Relaxed structures from a DFT study of interstitial Co in InAl3As4 (P-43m)

They can include metastable forms and reference structures, such as a clean host or a free molecule. Learned potentials proposed many of the starting structures, and made any amorphous part.

A periodic cell (Al18As24CoIn6, charge +3, atomic moments summing to 3.2 μB), relaxed in r2SCAN:
49
Lattice="-5.7807 -5.7807 5.7807 -5.7807 5.7807 5.7807 -5.7807 0 -11.5614" pbc="T T T"
As -7.296 -1.504 -10.029
As -7.341 1.489 -7.273
Al -8.689 -2.889 -5.87
In -5.699 0.092 -5.868
Al -8.704 2.889 -5.78
As -10.073 -4.281 -4.27
As -7.263 -1.501 -4.291
As -10.085 1.499 -4.294
Al -11.676 -2.889 -2.892
Co -8.656 -2.866 -2.889
Al -2.875 -0.006 -2.88
Al -8.675 0.084 -2.89
Al -11.564 2.887 -2.905
Al -5.786 2.889 -2.877
As -7.274 -4.29 -1.502
As -10.083 -1.51 -1.497
As -4.252 -1.496 -1.487
As -13.068 1.496 -1.537
As -7.263 1.499 -1.486
As -10.069 4.236 -1.49
In -5.756 -0.003 0.009
Al -8.644 2.888 0
Al -8.66 -2.889 0.089
In -11.637 0.088 0.076
As -10.062 -4.285 1.539
As -13.058 -1.54 1.487
As -7.262 -1.492 1.509
As -10.008 1.491 1.494
As -4.282 1.512 1.507
As -7.296 4.28 1.507
Al -5.786 -2.894 2.89
Al -14.455 -0.098 2.889
Al -8.644 -0.005 2.9
Al -2.921 -0.006 2.88
Al -11.459 2.891 2.89
Al -5.786 2.883 2.889
As -10.046 -1.509 4.246
As -7.295 -4.249 4.274
As -4.302 -1.496 4.268
As -7.285 1.511 4.275
In -5.878 5.694 5.693
Al -8.692 -2.897 5.786
In -5.806 -0.003 5.765
Al -8.651 2.884 5.778
In -11.454 -0.088 5.868
As -7.312 -1.49 7.265
As -10.05 1.535 7.292
Al -8.69 -0.007 8.661
As -10.048 -1.507 10.049

A periodic cell (Al18As24CoIn6, charge -1), relaxed in r2SCAN with forces of up to 0.29 eV/Å left:
49
Lattice="-5.7807 -5.7807 5.7807 -5.7807 5.7807 5.7807 -5.7807 0 -11.5614" pbc="T T T"
As -7.296 1.496 -7.282
As -10.01 -1.556 -7.248
In -5.722 -0.034 -5.858
In -11.529 -0.034 -5.785
Al -8.662 2.864 -5.773
Al -8.604 -2.96 -5.729
As -10.171 -4.281 -4.281
As -7.277 -1.386 -4.287
As -10.071 1.513 -4.274
Co -8.118 -3.431 -3.446
Al -11.589 -2.885 -2.884
Al -8.673 0.03 -2.886
Al -2.913 -0.009 -2.884
Al -11.562 2.904 -2.904
Al -5.787 2.863 -2.905
As -4.303 -1.561 -1.554
As -9.984 4.284 -1.575
As -15.801 -1.534 -1.536
As -10.038 -1.519 -1.521
As -13.044 1.491 -1.543
As -7.282 1.513 -1.489
As -7.289 -4.274 -1.392
Al -8.676 -2.884 0.041
In -11.561 0.005 0.003
In -5.774 -0.044 -0.037
Al -8.656 2.905 -0.002
As -10.069 -4.291 1.503
As -13.045 -1.54 1.484
As -7.269 -1.505 1.525
As -1.525 -1.503 1.498
As -10.009 1.495 1.485
As -4.286 1.48 1.493
As -7.28 4.287 1.513
Al -14.382 0.059 2.811
Al -11.615 2.817 2.815
Al -5.773 -2.893 2.913
Al -8.637 0.018 2.884
Al -2.903 -0.012 2.905
Al -5.783 2.876 2.881
As -10.025 -1.529 4.234
As -7.293 -4.291 4.277
As -7.269 1.501 4.301
In -5.768 5.723 5.738
Al -8.67 -2.906 5.782
In -11.523 -0.05 5.751
Al -8.692 2.891 5.777
As -7.299 -1.503 7.276
As -10.076 1.504 7.282
Al -8.663 0.017 8.649

A periodic cell (Al18As24CoIn6, charge -1, atomic moments summing to 1.4 μB), relaxed in r2SCAN with forces of up to 0.12 eV/Å left:
49
Lattice="-5.7807 -5.7807 5.7807 -5.7807 5.7807 5.7807 -5.7807 0 -11.5614" pbc="T T T"
As -10.02 -1.546 -7.267
As -7.297 1.488 -7.289
In -5.672 0.027 -5.885
In -11.54 -0.033 -5.8
Al -8.657 2.854 -5.774
Al -8.598 -2.934 -5.736
As -10.188 -4.308 -4.28
As -7.25 -1.373 -4.322
As -10.076 1.51 -4.284
Co -8.287 -3.34 -3.334
Al -11.603 -2.89 -2.895
Al -2.894 -0.02 -2.883
Al -8.663 0.053 -2.899
Al -11.563 2.889 -2.898
Al -5.792 2.859 -2.9
As -9.989 4.266 -1.576
As -10.004 -1.551 -1.55
As -15.799 -1.539 -1.537
As -4.303 -1.544 -1.545
As -13.057 1.497 -1.52
As -7.283 1.509 -1.479
As -7.281 -4.318 -1.386
Al -8.656 -2.888 0.043
In -11.522 0.005 -0.036
In -5.76 -0.031 -0.018
Al -8.678 2.888 0
As -10.053 -4.284 1.514
As -13.017 -1.542 1.453
As -7.27 -1.482 1.528
As -1.523 -1.513 1.499
As -10.054 1.5 1.508
As -4.275 1.488 1.491
As -7.288 4.268 1.512
Al -14.355 0.015 2.805
Al -11.637 2.842 2.835
Al -5.777 -2.883 2.902
Al -8.652 0.012 2.898
Al -2.904 -0.02 2.887
Al -5.778 2.883 2.878
As -10.025 -1.538 4.248
As -7.283 -4.297 4.272
As -7.27 1.503 4.288
In -5.798 5.686 5.709
Al -8.654 -2.9 5.784
In -11.484 -0.085 5.807
Al -8.685 2.9 5.765
As -7.3 -1.484 7.273
As -10.059 1.509 7.284
Al -8.673 0.01 8.651

A periodic cell (Al18As24CoIn6, charge -3), relaxed in r2SCAN:
49
Lattice="-5.7807 -5.7807 5.7807 -5.7807 5.7807 5.7807 -5.7807 0 -11.5614" pbc="T T T"
As -9.986 -1.57 -7.29
As -7.27 1.434 -7.32
Al -8.512 -3.045 -5.84
In -11.503 -0.072 -5.782
In -5.818 -0.098 -5.753
Al -8.638 2.762 -5.813
As -10.055 1.475 -4.29
As -10.1 -4.179 -4.194
As -7.384 -1.449 -4.182
Co -7.758 -3.8 -3.805
Al -11.528 2.901 -2.974
Al -2.846 -0.041 -2.915
Al -5.753 2.751 -2.925
Al -11.558 -2.821 -2.8
Al -8.767 -0.01 -2.778
As -13.035 1.458 -1.773
As -4.265 -1.556 -1.568
As -7.4 -4.179 -1.47
As -15.778 -1.523 -1.519
As -7.256 1.474 -1.48
As -10.02 4.262 -1.538
As -10.267 -1.33 -1.301
Al -8.777 -2.819 -0.004
In -5.766 -0.071 -0.027
In -17.235 0.053 0.009
Al -8.587 2.905 -0.021
In -12.092 0.539 0.529
As -10.027 -4.354 1.485
As -13.039 -1.745 1.479
As -7.241 -1.558 1.515
As -9.804 1.479 1.495
As -4.267 1.469 1.474
As -7.195 4.3 1.473
Al -14.354 -0.047 2.772
Al -11.516 2.76 2.75
Al -5.733 -2.916 2.874
Al -8.554 -0.034 2.891
Al -2.87 -0.042 2.852
Al -5.741 2.886 2.878
As -7.254 -4.306 4.25
As -10.048 -1.532 4.214
As -7.213 1.481 4.297
In -11.588 0.057 5.638
Al -8.672 -2.923 5.729
Al -8.644 2.895 5.744
As -7.299 -1.562 7.225
As -10.059 1.49 7.206
As -7.252 4.299 7.208
Al -8.671 -0.04 8.541

A periodic cell (Al18As24CoIn6, charge -2, atomic moments summing to 0.8 μB), relaxed in r2SCAN with forces of up to 0.14 eV/Å left:
49
Lattice="-5.7807 -5.7807 5.7807 -5.7807 5.7807 5.7807 -5.7807 0 -11.5614" pbc="T T T"
As -10.01 -1.546 -7.3
As -7.26 1.45 -7.334
Al -8.573 -2.988 -5.84
In -5.765 -0.053 -5.806
In -11.52 -0.049 -5.792
Al -8.632 2.781 -5.814
As -10.127 -4.255 -4.261
As -10.042 1.465 -4.298
As -7.319 -1.424 -4.248
Co -7.863 -3.692 -3.699
Al -11.523 2.88 -2.963
Al -2.852 -0.038 -2.921
Al -5.75 2.774 -2.927
Al -11.525 -2.835 -2.825
Al -8.75 -0.038 -2.801
As -13.046 1.479 -1.712
As -15.775 -1.542 -1.533
As -4.264 -1.532 -1.546
As -7.254 1.464 -1.501
As -10.021 4.246 -1.54
As -7.326 -4.255 -1.44
As -10.238 -1.352 -1.329
Al -8.751 -2.833 -0.036
In -17.283 -0.017 -0.043
In -5.764 -0.05 -0.016
Al -8.598 2.884 -0.03
In -12.141 0.586 0.581
As -10.015 -4.337 1.476
As -13.048 -1.7 1.49
As -7.246 -1.557 1.494
As -9.857 1.493 1.502
As -4.256 1.472 1.475
As -7.214 4.275 1.476
Al -14.385 -0.054 2.807
Al -11.511 2.809 2.803
Al -5.737 -2.916 2.865
Al -8.579 -0.039 2.874
Al -2.865 -0.04 2.852
Al -5.744 2.87 2.872
As -7.253 -4.306 4.238
As -10.026 -1.551 4.214
As -7.232 1.477 4.279
Al -8.65 -2.93 5.739
In -11.529 -0.014 5.693
Al -8.65 2.884 5.739
As -7.276 -1.557 7.234
As -10.042 1.483 7.224
As -7.258 4.271 7.222
Al -8.651 -0.041 8.573

A periodic cell (Al18As24CoIn6, atomic moments summing to 1.1 μB), relaxed in r2SCAN:
49
Lattice="-5.7807 -5.7807 5.7807 -5.7807 5.7807 5.7807 -5.7807 0 -11.5614" pbc="T T T"
As -10.047 -1.525 -7.261
As -7.316 1.504 -7.263
In -5.692 0.028 -5.863
In -11.554 -0.009 -5.779
Al -8.685 2.883 -5.759
Al -8.631 -2.901 -5.737
As -10.184 -4.279 -4.259
As -7.28 -1.365 -4.315
As -10.091 1.525 -4.264
Co -8.288 -3.292 -3.277
Al -11.632 -2.869 -2.88
Al -5.858 -2.908 -2.919
Al -8.688 0.047 -2.879
Al -2.919 0.001 -2.876
Al -11.584 2.91 -2.885
Al -5.812 2.886 -2.873
As -10.012 4.28 -1.556
As -15.822 -1.516 -1.517
As -10.035 -1.537 -1.525
As -4.314 -1.526 -1.522
As -13.067 1.512 -1.498
As -7.302 1.518 -1.47
As -7.311 -4.304 -1.365
In -11.549 0.004 -0.007
In -5.784 -0.008 -0.003
Al -8.686 2.911 0.015
Al -8.68 -2.866 0.071
As -10.082 -4.267 1.535
As -13.047 -1.521 1.482
As -7.29 -1.466 1.541
As -1.529 -1.491 1.511
As -10.071 1.521 1.514
As -4.293 1.501 1.512
As -7.3 4.29 1.522
Al -14.384 0.026 2.834
Al -5.8 -2.876 2.915
Al -8.677 0.036 2.906
Al -2.912 0.001 2.908
Al -5.797 2.888 2.895
As -7.306 -4.276 4.286
As -10.046 -1.517 4.264
As -7.289 1.516 4.303
In -5.808 5.728 5.732
Al -8.678 -2.894 5.801
In -11.499 -0.051 5.819
Al -8.696 2.904 5.783
As -7.319 -1.47 7.285
As -10.072 1.531 7.305
Al -8.681 0.032 8.677

A periodic cell (Al18As24CoIn6, charge +2, atomic moments summing to 2.6 μB), relaxed in r2SCAN:
49
Lattice="-5.7807 -5.7807 5.7807 -5.7807 5.7807 5.7807 -5.7807 0 -11.5614" pbc="T T T"
As -7.298 -1.509 -10.038
As -7.324 1.486 -7.262
In -5.694 0.062 -5.852
Al -8.682 -2.88 -5.837
Al -8.697 2.888 -5.772
As -10.105 -4.288 -4.286
As -7.233 -1.49 -4.299
As -10.078 1.496 -4.286
Al -11.666 -2.895 -2.897
Co -8.655 -2.88 -2.891
Al -2.884 -0.001 -2.889
Al -8.674 0.051 -2.892
Al -11.565 2.887 -2.906
Al -5.789 2.888 -2.875
As -7.239 -4.297 -1.485
As -15.832 -1.507 -1.508
As -10.109 -1.499 -1.491
As -4.255 -1.49 -1.489
As -13.071 1.509 -1.523
As -7.272 1.494 -1.494
As -10.056 4.243 -1.508
In -5.766 0 0.009
Al -8.651 2.887 -0.005
Al -8.664 -2.886 0.058
In -11.645 0.058 0.06
As -10.062 -4.272 1.527
As -13.072 -1.531 1.506
As -7.272 -1.493 1.507
As -10.027 1.485 1.485
As -4.28 1.507 1.509
As -7.292 4.281 1.502
Al -5.787 -2.893 2.89
Al -14.456 -0.054 2.891
Al -8.657 -0.004 2.897
Al -2.909 -0.003 2.885
Al -11.469 2.891 2.893
Al -5.785 2.883 2.889
As -7.301 -4.256 4.269
As -10.043 -1.519 4.255
As -4.294 -1.498 4.269
As -7.287 1.506 4.273
In -5.873 5.71 5.705
Al -8.684 -2.898 5.79
In -5.795 0 5.766
Al -8.659 2.884 5.775
In -11.457 -0.071 5.852
As -7.309 -1.484 7.268
As -10.044 1.531 7.297
Al -8.682 0 8.67

A periodic cell (Al18As24CoIn6, charge +4, atomic moments summing to 3.7 μB), relaxed in r2SCAN:
49
Lattice="-5.7807 -5.7807 5.7807 -5.7807 5.7807 5.7807 -5.7807 0 -11.5614" pbc="T T T"
As -7.296 -1.499 -10.032
As -7.345 1.496 -7.28
Al -8.686 -2.904 -5.873
In -5.708 0.079 -5.869
Al -8.697 2.898 -5.781
As -10.063 -4.291 -4.272
As -7.273 -1.508 -4.283
As -10.081 1.517 -4.296
Al -11.675 -2.903 -2.913
Co -8.672 -2.861 -2.886
Al -2.882 -0.006 -2.877
Al -8.673 0.094 -2.891
Al -11.568 2.893 -2.908
Al -5.781 2.894 -2.874
As -7.284 -4.293 -1.504
As -15.822 -1.495 -1.517
As -10.075 -1.513 -1.496
As -4.251 -1.49 -1.479
As -13.057 1.495 -1.536
As -7.267 1.516 -1.485
As -10.074 4.235 -1.49
In -5.776 -0.009 0.005
Al -8.647 2.898 0.002
Al -8.658 -2.906 0.095
In -11.635 0.08 0.082
As -10.074 -4.288 1.537
As -13.054 -1.539 1.491
As -7.263 -1.497 1.514
As -10.002 1.497 1.503
As -4.277 1.523 1.51
As -7.301 4.292 1.509
Al -5.782 -2.908 2.891
Al -14.456 -0.106 2.891
Al -8.64 -0.017 2.908
Al -2.925 -0.016 2.872
Al -11.457 2.878 2.909
Al -5.785 2.895 2.888
As -10.045 -1.505 4.248
As -7.304 -4.249 4.265
As -4.301 -1.497 4.264
As -7.288 1.524 4.27
In -5.884 5.694 5.687
Al -8.691 -2.896 5.779
In -5.788 -0.009 5.769
Al -8.655 2.885 5.783
In -11.45 -0.086 5.868
As -7.311 -1.489 7.258
As -10.041 1.532 7.298
Al -8.681 -0.007 8.656

A periodic cell (Al18As24CoIn6, charge +1, atomic moments summing to 1.9 μB), relaxed in r2SCAN:
49
Lattice="-5.7807 -5.7807 5.7807 -5.7807 5.7807 5.7807 -5.7807 0 -11.5614" pbc="T T T"
In -5.781 0.002 -11.548
As -7.287 -1.493 -10.037
Al -8.655 0.023 -8.64
As -10.053 -1.496 -7.28
As -7.269 1.5 -7.255
Al -8.674 -2.866 -5.756
In -11.549 0.008 -5.769
In -5.763 0.002 -5.755
Al -8.646 2.881 -5.768
As -10.067 -4.264 -4.273
As -13.078 -1.495 -4.258
As -7.285 -1.484 -4.26
As -10.057 1.519 -4.265
Al -11.57 -2.9 -2.86
Al -5.771 -2.859 -2.885
Al -8.677 0.009 -2.88
Al -2.891 0.008 -2.877
Al -11.544 2.915 -2.875
Al -5.792 2.89 -2.866
Al -14.389 0.063 -2.816
As -7.328 -4.22 -1.529
As -15.824 -1.501 -1.505
As -10.067 -1.489 -1.498
As -4.268 -1.493 -1.479
As -13.029 1.549 -1.454
As -7.295 1.511 -1.495
As -10.04 4.289 -1.48
Al -8.69 -2.858 0.023
In -11.545 0.006 0.029
In -5.793 0.021 0
Al -8.659 2.888 0.013
As -10.051 -4.26 1.528
As -13.063 -1.491 1.521
As -7.28 -1.489 1.521
As -10.048 1.519 1.532
As -4.275 1.535 1.517
As -7.254 4.282 1.524
Al -5.775 -2.88 2.898
Al -14.468 0.006 2.889
Al -8.672 0.006 2.911
Al -5.825 2.852 2.957
As -7.257 -4.29 4.263
As -10.057 -1.502 4.323
As -7.309 1.492 4.322
Al -8.617 -2.928 5.749
In -11.638 0.08 5.719
Al -8.672 2.9 5.807
Co -10.029 -1.501 7.328
As -10.052 1.477 7.305

A periodic cell (Al18As24CoIn6, charge +1, atomic moments summing to 1.9 μB), relaxed in r2SCAN with forces of up to 0.25 eV/Å left:
49
Lattice="-5.7807 -5.7807 5.7807 -5.7807 5.7807 5.7807 -5.7807 0 -11.5614" pbc="T T T"
Co -8.33 2.631 -8.631
As -7.165 1.363 -7.147
In -11.466 0.008 -5.867
Al -8.647 -2.906 -5.819
Al -8.656 2.871 -5.784
In -5.598 -0.174 -5.68
As -10.043 -4.282 -4.317
As -7.282 -1.54 -4.282
As -10.05 1.493 -4.288
Al -11.555 -2.906 -2.932
Al -8.654 -0.01 -2.914
Al -2.867 0.004 -2.905
Al -11.572 2.87 -2.918
Al -5.794 2.88 -2.928
As -10.049 -1.52 -1.55
As -4.24 -1.537 -1.554
As -10.007 4.223 -1.572
As -7.275 -4.301 -1.519
As -13.055 1.481 -1.529
As -7.263 1.485 -1.53
In -5.784 -0.083 -0.081
Al -8.661 -2.9 -0.045
In -11.54 -0.025 -0.036
Al -8.649 2.856 -0.029
As -10.024 -4.265 1.499
As -13.062 -1.502 1.469
As -7.291 -1.507 1.477
As -10.053 1.491 1.468
As -4.307 1.5 1.457
As -7.299 4.273 1.472
Al -2.87 -0.014 2.846
Al -5.792 -2.898 2.85
Al -14.435 0.005 2.857
Al -8.679 -0.007 2.856
Al -11.557 2.85 2.873
Al -5.837 2.869 2.852
As -10.07 -1.513 4.222
As -4.246 -1.54 4.218
As -4.256 4.234 4.212
As -7.268 -4.283 4.262
As -7.293 1.472 4.265
Al -8.684 -2.881 5.719
In -11.555 -0.03 5.752
Al -8.667 2.87 5.759
As -7.295 -1.453 7.199
As -10.078 1.506 7.246
As -7.271 4.261 7.243
Al -8.672 0.038 8.616
In -11.548 -0.007 11.541

A periodic cell (Al18As24CoIn6, atomic moments summing to 1.1 μB), relaxed in r2SCAN with forces of up to 0.27 eV/Å left:
49
Lattice="-5.7807 -5.7807 5.7807 -5.7807 5.7807 5.7807 -5.7807 0 -11.5614" pbc="T T T"
As -7.324 1.496 -7.313
In -5.618 0.139 -5.923
Al -8.628 -2.882 -5.787
In -11.525 0.006 -5.796
Al -8.686 2.863 -5.775
As -7.2 -1.368 -4.519
As -13.045 4.275 -4.293
As -10.027 -4.236 -4.234
As -10.03 1.467 -4.249
Al -11.63 -2.884 -2.909
Al -5.855 -2.85 -2.906
Co -8.286 -2.59 -2.929
Al -8.581 -0.064 -2.886
Al -2.879 -0.008 -2.899
Al -11.571 2.854 -2.911
Al -5.802 2.884 -2.896
As -7.316 -4.353 -1.481
As -10.108 -1.537 -1.528
As -4.275 -1.516 -1.533
As -13.069 1.476 -1.519
As -7.278 1.498 -1.493
As -10.04 4.227 -1.544
Al -8.652 -2.873 -0.032
In -17.313 0.019 -0.01
In -11.547 0.032 0.012
In -5.744 0.006 -0.017
Al -8.665 2.883 0.004
As -10.019 -4.238 1.52
As -13.053 -1.521 1.467
As -7.275 -1.484 1.471
As -10.067 1.531 1.527
As -4.259 1.506 1.501
As -7.271 4.288 1.483
Al -5.798 -2.885 2.869
Al -14.438 -0.053 2.87
Al -8.663 0.007 2.871
Al -2.899 -0.037 2.877
Al -5.778 2.887 2.877
As -10.049 -1.513 4.241
As -7.282 -4.278 4.267
As -4.284 -1.534 4.26
As -7.271 1.498 4.266
As -4.272 4.264 4.27
Al -8.672 -2.893 5.763
In -11.483 -0.011 5.797
Al -8.652 2.901 5.755
As -7.295 -1.487 7.24
As -10.033 1.531 7.286
Al -8.671 -0.017 8.66

A periodic cell (Al18As24CoIn6, charge -1), relaxed in r2SCAN with forces of up to 0.18 eV/Å left:
49
Lattice="-5.7807 -5.7807 5.7807 -5.7807 5.7807 5.7807 -5.7807 0 -11.5614" pbc="T T T"
As -7.353 -1.549 -9.971
Al -8.695 0.026 -8.605
As -7.283 1.552 -7.281
As -10.039 -1.508 -7.215
In -5.865 -0.036 -5.789
In -11.58 -0.025 -5.734
Al -8.673 2.901 -5.732
Al -8.757 -2.946 -5.631
As -10.226 -4.541 -4.481
As -13.069 -1.518 -4.209
As -10.072 1.506 -4.247
As -7.303 -1.505 -4.146
Co -9.055 -3.05 -3.195
Al -11.446 -2.965 -2.964
Al -2.944 0.034 -2.878
Al -5.798 2.91 -2.86
Al -5.757 -2.872 -2.842
Al -14.459 0.02 -2.846
Al -8.67 0.038 -2.829
Al -11.549 2.889 -2.833
As -7.335 -4.18 -1.487
As -9.984 -1.505 -1.469
As -10.045 4.309 -1.48
As -4.255 -1.494 -1.45
As -13.097 1.543 -1.45
As -7.289 1.549 -1.446
In -11.61 -0.042 -0.009
In -5.814 -0.012 0.02
Al -8.705 2.909 0.047
Al -8.683 -2.863 0.088
As -10.129 -4.287 1.512
As -10.092 1.487 1.517
As -4.301 1.488 1.522
As -13.101 -1.476 1.574
As -7.287 -1.482 1.588
As -7.321 4.284 1.559
Al -8.689 0.033 2.938
Al -14.536 0.123 2.865
Al -5.796 2.871 2.906
Al -5.765 -2.866 2.952
As -7.36 -4.225 4.273
As -10.073 -1.485 4.311
As -7.301 1.518 4.333
As -4.286 4.244 4.276
In -6.017 5.61 5.646
Al -8.701 -2.857 5.842
In -11.644 0.001 5.775
Al -8.713 2.865 5.852
As -10.115 1.477 7.322

A periodic cell (Al18As24CoIn6, charge -1), relaxed in r2SCAN with forces of up to 0.21 eV/Å left:
49
Lattice="-5.7807 -5.7807 5.7807 -5.7807 5.7807 5.7807 -5.7807 0 -11.5614" pbc="T T T"
Al -8.666 0.029 -8.652
As -10.063 4.267 -7.276
As -7.236 1.451 -7.217
Al -8.739 -2.853 -5.82
Al -8.661 2.881 -5.79
In -5.666 -0.114 -5.651
As -10.108 -4.242 -4.315
As -7.398 -1.49 -4.283
As -10.101 1.533 -4.3
Al -11.6 -2.896 -2.869
Al -5.852 -2.848 -2.913
Al -8.73 0.044 -2.906
Al -2.937 0.055 -2.911
Al -11.613 2.923 -2.935
As -10.08 4.292 -1.601
As -7.338 -4.238 -1.521
As -10.107 -1.457 -1.521
As -4.311 -1.505 -1.482
As -13.112 1.544 -1.529
As -7.325 1.543 -1.524
Al -8.708 -2.826 -0.023
In -5.808 0.048 -0.028
In -0.031 -0.004 -0.021
In -11.589 0.076 -0.009
Al -8.72 2.936 -0.045
As -10.079 -4.166 1.511
As -13.098 -1.454 1.48
As -7.303 -1.473 1.488
As -1.553 -1.484 1.483
As -10.061 1.501 1.536
As -4.284 1.511 1.518
As -7.285 4.269 1.524
Co -9.591 3.798 1.984
Al -14.493 0.05 2.844
Al -5.82 -2.877 2.865
Al -11.606 -2.824 2.89
Al -8.689 0.004 2.906
Al -5.798 2.891 2.899
As -4.324 -1.476 4.238
As -7.316 -4.26 4.27
As -10.089 -1.48 4.301
As -7.316 1.517 4.288
Al -8.703 -2.877 5.789
In -11.637 0.032 5.773
In -5.817 -0.001 5.779
Al -8.718 2.896 5.78
As -7.315 -1.501 7.301
As -10.092 1.505 7.285
Al -8.71 0.008 8.671

A periodic cell (Al18As24CoIn6, charge -2, atomic moments summing to 0.7 μB), relaxed in r2SCAN with forces of up to 0.12 eV/Å left:
49
Lattice="-5.7807 -5.7807 5.7807 -5.7807 5.7807 5.7807 -5.7807 0 -11.5614" pbc="T T T"
As -7.287 -1.31 -10.014
As -7.296 1.567 -7.233
Al -8.659 -2.845 -5.766
In -5.771 0.032 -5.782
Al -8.722 2.911 -5.738
As -10.045 -4.24 -4.276
As -7.269 -1.459 -4.264
As -13.034 -1.489 -4.236
As -10.033 1.51 -4.219
Co -12.336 0.828 -3.589
Al -11.56 -2.884 -2.877
Al -5.726 -2.771 -2.852
Al -8.636 0.036 -2.866
Al -2.967 0.006 -2.856
Al -11.637 2.98 -2.916
As -7.291 -4.205 -1.525
As -15.837 -1.475 -1.493
As -10.055 -1.472 -1.492
As -7.255 1.528 -1.466
As -10.053 4.292 -1.501
As -4.146 -1.58 -1.432
As -13.078 1.52 -1.41
In -5.677 -0.027 -0.064
Al -8.662 -2.843 0.016
In -11.564 0.016 0.046
Al -8.665 2.923 0.013
As -10.064 -4.226 1.508
As -13.081 -1.487 1.54
As -7.295 -1.413 1.492
As -10.075 1.555 1.508
As -4.313 1.586 1.514
As -7.307 4.348 1.49
Al -11.565 -2.855 2.913
Al -5.85 -2.827 2.899
Al -14.456 0.041 2.907
Al -8.682 0.071 2.879
Al -2.912 0.12 2.907
Al -5.814 2.957 2.894
As -4.247 -1.495 4.248
As -7.338 1.597 4.233
As -7.334 -4.216 4.282
As -10.049 -1.446 4.281
In -5.772 0.05 5.642
In -5.783 -5.706 5.748
Al -8.661 -2.819 5.82
In -11.591 0.055 5.754
Al -7.915 2.179 6.616
As -10.196 1.543 7.331
Al -8.726 0.096 8.652

A periodic cell (Al18As24CoIn6, charge -1), relaxed in r2SCAN with forces of up to 0.13 eV/Å left:
49
Lattice="-5.7807 -5.7807 5.7807 -5.7807 5.7807 5.7807 -5.7807 0 -11.5614" pbc="T T T"
As -10.056 -1.503 -7.255
As -7.343 1.573 -7.323
As -10.091 4.296 -7.172
Al -8.668 -2.902 -5.771
In -5.82 0.051 -5.805
Al -8.691 2.914 -5.734
As -10.054 -4.274 -4.259
As -12.952 -1.456 -4.28
As -7.289 -1.489 -4.275
As -10.072 1.494 -4.262
As -13.053 4.28 -4.281
Al -11.533 -2.858 -2.882
Al -5.788 -2.868 -2.888
Al -8.689 -0.001 -2.886
Al -2.914 0.044 -2.883
Al -11.585 2.875 -2.887
As -7.289 -4.253 -1.495
As -10.043 -1.49 -1.467
As -4.292 -1.47 -1.503
As -13.127 1.482 -1.546
As -7.333 1.573 -1.533
As -10.091 4.3 -1.518
Al -8.658 -2.871 0.025
In -11.597 0.028 -0.021
In -5.848 0.048 -0.049
Al -8.71 2.946 0.002
As -10.076 -4.247 1.502
As -13.064 -1.479 1.522
As -7.284 -1.469 1.519
As -4.287 1.425 1.504
As -10.083 1.534 1.484
As -7.331 4.316 1.507
Al -5.727 2.977 2.829
Al -5.791 -2.86 2.91
Al -11.556 -2.845 2.891
Al -14.454 0.016 2.905
Al -8.681 0.047 2.876
Al -2.896 -0.027 2.895
As -7.295 1.599 4.205
As -7.359 -4.189 4.288
As -10.062 -1.457 4.252
In -5.811 0.09 5.697
In -5.85 -5.688 5.771
Al -8.725 -2.791 5.848
In -11.555 0.006 5.801
Al -8.678 2.921 5.775
As -10.079 1.561 7.279
Co -9.139 -2.391 8.196
Al -8.746 -0.041 8.612

A periodic cell (Al18As24CoIn6, charge -3), relaxed in r2SCAN with forces of up to 0.14 eV/Å left:
49
Lattice="-5.7807 -5.7807 5.7807 -5.7807 5.7807 5.7807 -5.7807 0 -11.5614" pbc="T T T"
As -7.299 -1.288 -10.022
Al -8.695 0.132 -8.641
As -10.03 -1.488 -7.291
As -7.295 1.56 -7.208
Al -8.641 -2.883 -5.773
In -5.774 0.023 -5.768
Al -8.744 2.881 -5.721
As -10.028 -4.253 -4.265
As -7.269 -1.48 -4.26
As -12.991 -1.499 -4.21
As -10.03 1.488 -4.19
Co -12.37 0.864 -3.668
Al -11.56 -2.92 -2.87
Al -5.726 -2.777 -2.855
Al -8.628 0.024 -2.861
Al -2.959 0.009 -2.855
Al -11.675 2.959 -2.943
As -7.293 -4.208 -1.524
As -15.821 -1.464 -1.502
As -10.06 -1.479 -1.481
As -7.255 1.522 -1.451
As -10.072 4.285 -1.513
As -4.15 -1.574 -1.437
As -13.07 1.498 -1.426
In -5.677 -0.026 -0.052
Al -8.666 -2.84 0.015
Al -8.676 2.931 0.006
In -11.583 0.016 0.052
As -10.061 -4.228 1.514
As -13.079 -1.511 1.55
As -7.297 -1.415 1.496
As -10.074 1.553 1.503
As -4.306 1.594 1.519
As -7.311 4.355 1.483
Al -11.562 -2.858 2.929
Al -5.847 -2.816 2.912
Al -14.447 0.025 2.909
Al -8.687 0.071 2.869
Al -5.804 2.974 2.887
As -7.348 1.622 4.192
As -7.329 -4.209 4.29
As -10.036 -1.446 4.292
In -5.79 0.093 5.635
In -5.77 -5.696 5.75
In -11.593 0.056 5.75
Al -8.624 -2.805 5.853
Al -7.92 2.188 6.594
As -10.213 1.57 7.318
Al -8.711 0.124 8.612
